r²SCAN run on amorphous InGaZnO4, O atom (neighbours Ga at 1.88 Å (which has 3 O), Zn at 2.00 Å (4 O), Zn at 2.07 Å (4 O), In at 2.29 Å (6 O); 2.72 Å from the defect) at an O vacancy (charge +1; the missing O was bonded to 1 In, 1 Ga and 2 Zn; nearest metals Ga at 1.9 Å, Zn at 2.3 Å, In at 2.4 Å, Zn at 2.4 Å and In at 3.6 Å) (remark: not checked against measurements; a learned potential made the glass; it may ionize in a larger cell; this form is never the stable one in HSE06) finished: isotropic ¹⁷O hyperfine coupling = -95.0 MHz, principal ¹⁷O hyperfine value (smallest in size) = -83.0 MHz, principal ¹⁷O hyperfine value (middle in size) = -84.0 MHz, principal ¹⁷O hyperfine value (largest in size) = -118 MHz